Simulation summary

Ta2Mo2S7Se in Cm; rev-vdW-DF2; volume: 19 Å³/atom
Zr4Os in P-1; r²SCAN; volume: 21 Å³/atom
HfTiZrS3Se3 in R3; HSE06+D3; volume: 23 Å³/atom
PtFeCa4O8 in Cmmm; CHGNet 0.3.0 (machine-learned potential); volume: 13 Å³/atom